DFT (PBE) run on Ti3SeS2 (P-6m2, No. 187), -1% [0001] uniaxial strain finished: strain energy = 1.397 meV/atom, σ_uniaxial (tensile > 0) = -2.606 GPa
PBE+D3(BJ) run on WReSe4 (P-6m2, No. 187) finished: cell volume per atom = 19.7 A^3/atom
DFT (PBE) run on Al2PAs (R3m, No. 160), +1.2% isotropic strain within the (0001) plane (remark: without LO-TO splitting) finished: highest phonon wavenumber at q = 0 (without LO–TO splitting) = 405 1/cm
DFT (PBE) run on K3NaCu4Mo4N8 (I-4m2, No. 119), under 4.5 GPa finished: cell parameter a = 7.211 Å, c-axis lattice parameter = 11.92 Å, crystallographic density D_x = 4.770 g/cm3, mean nearest-neighbour distance = 2.137 Å, shortest bond length from N to its first coordination sphere = 1.964 Å, distance from N to its farthest first-shell neighbor = 2.116 Å
DFT (PBEsol) run on Ni3Cu3Sn2 (Pm, No. 6), under 10 GPa finished: cell volume per atom = 12.3 A^3/atom
PBEsol+D3(BJ) run on potassium hexabromoselenate(IV) (Fm-3m, No. 225), +2% strain along [110], no Poisson relaxation (remark: doubtful) finished: harmonic mean of the directional hole effective masses = 0.868 m_e
revPBE run on Lu2Fe3Si5 (Ibam) finished: cell volume per atom = 14.6 A^3/atom
PET-OMAD-S (machine-learned potential) run on Nb2AsP (Imm2, No. 44), -1.5% [010] uniaxial strain finished: cell volume per atom = 16.3 A^3/atom
vdW-DF-C09 run on La2TiScO6 (P4/mmm, No. 123) (remark: doubtful: it includes the strain energy of another functional's geometry) finished: E_form = -3.72 eV/atom
DFT (PBEsol) run on HfZr2NbO8 (Pmm2), -1% biaxial strain in the (001) plane (remark: doubtful) finished: electronic DOS in a window of about ±0.4 eV centered on the Fermi energy = 0.262 states/eV per atom
RPBE run on B3SbP4 (P-4m2) finished: electronic DOS in a window of about ±0.2 eV centered on the Fermi energy = 0.191 states/eV per atom
DFT (PBE) run on Ga2TeSe, sheet, +4.5% uniaxial strain along a shortest lattice vector, other dimensions held finished: computed energy band gap = 1.07 eV
DFT (PBEsol) run on chalcopyrite beryllium silicon nitride, +1.6% strain along [001], no Poisson relaxation finished: computed direct gap E_g,dir = 3.497 eV
DFT-LDA run on Cr2PBr2I (Pmm2, No. 25), ferromagnetically ordered finished: net magnetic moment μ = 1.00 μ_B/atom
DFT (PBE) run on Ruddlesden-Popper barium orthoplumbate, +1.8% [001]/[110] shear strain finished: mean nearest-neighbour distance = 2.290 Å
DFT (PBEsol) run on Pb6SnTe7 (R-3, No. 148) (remark: doubtful) finished: m_e* = 0.12 m_e